low-density amorphous InGaZnO₄ (4.75 g/cm³), O atom (bonded to 2 In and 2 Zn at 1.99 to 2.24 Å), defect-free quenched configuration #7 by r2SCAN (remark: such values missed their lab check; a learned potential made the glass; the sign means little, as η is near 1) => quadrupole coupling C_Q of ¹⁷O -1.39 MHz, field-gradient asymmetry η 0.97